Computed values

formula & symmetry & system & method & remark & segregation energy per Au atom from the bulk to the relaxed fracture surface (negative for an embrittler) [eV] & change in relaxed work of separation ΔW$_{sep}$/W$_{sep}$,0 relative to the pure crystal [%] \\
\hline
Ir & Fm$\bar{3}$m & cleavage along a (111) plane doped with Au at Ir sites, Au areal density 3.91 nm⁻², i.e. 1 per 4 in-plane primitive cells, uncharged cell, interlayer spacing 2.22 Å at the cut & r²SCAN & this method missed its lab check & -1.45 & -18.0 \\